{"formula": "InAlPAs", "sg": "R3m", "case": "+4.5% [1-100]/[0001] shear strain", "xc": "GFN1-xTB (tight binding)", "ΔE vs. the undeformed cell [meV/atom]": 2.226, "shearing stress (τ) [GPa]": 0.735}
{"formula": "rock-salt zirconium mononitride", "sg": "Fm-3m", "case": "under biaxial strain of +1% in the (001) plane", "xc": "PET-MAD-S 1.6 (machine-learned potential)", "ΔE vs. the undeformed cell [meV/atom]": 3.919, "average of the two in-plane principal stresses (tension taken as positive) [GPa]": 4.989}
{"formula": "Ga6P5As", "sg": "P3m1", "case": "under biaxial strain of +1% in the (0001) plane", "xc": "PBE+D3", "ΔE vs. the undeformed cell [meV/atom]": 2.347, "average of the two in-plane principal stresses (tension taken as positive) [GPa]": 1.795}
{"formula": "In2NAs", "sg": "P3m1", "case": "+1% biaxial strain in the (0001) plane", "xc": "MACE-MPA-0 (machine-learned potential)", "ΔE vs. the undeformed cell [meV/atom]": 1.626, "average of the two in-plane principal stresses (tension taken as positive) [GPa]": 1.185}